* amorphous Zr62Si26Ti12: r2SCAN meta-GGA (remark: a learned potential made the glass; this method failed its lab check) total thermal conductivity at 300 K 4.45 W/(m K), electronic thermal conductivity at 300 K 3.91 W/(m K), vibrational thermal conductivity at 300 K 0.53 W/(m K)